Calculated properties

## triclinic Cs3Fe4(PO4)4 (space group P1)
r²SCAN results
remark: the magnetic order is undecided
maximum local magnetic moment: 3.46 Bohr magnetons
spontaneous magnetization: 0.43 T
unsigned degree of spin polarisation at EF: 100 %